MACE-MPA-0+D3(BJ) (machine-learned potential) gives epsilon-InSe (uniaxially strained by +3.6% along [11-20], zero transverse strain) a total energy per atom referenced to zero strain of 7.446 meV atom⁻¹ and a σ<sub>uniaxial</sub> (tensile > 0) of 2.105 GPa.

rev-vdW-DF2 gives ScICl [P1, triclinic] (-1.5% (001) biaxial strain) a total energy per atom referenced to zero strain of 3.198 meV atom⁻¹ and an average in-plane normal stress (+ tensile, − compressive) of -1.100 GPa.

MEAM (force field) gives Ni2Co7 [Immm] (+2% biaxial strain in the (100) plane) a total energy per atom referenced to zero strain of 9.313 meV atom⁻¹ and an average in-plane normal stress (+ tensile, − compressive) of 6.612 GPa.

HISS predicts that PtMn [P4/mmm] (+0.75% uniaxial strain along [100]) has a total energy per atom referenced to zero strain of 0.565 meV atom⁻¹ and a σ<sub>uniaxial</sub> (tensile > 0) of 1.387 GPa.